CF4 on the bare platinum (111) surface, non-dissociative adsorption, θ = 0.94 nm⁻²
functional: r²SCAN+rVV10
minimum non-bonding separation of adsorbate F from surface Pt: 3.21 Å
largest-magnitude change in C-F bond length on adsorption (signed): 0.002 Å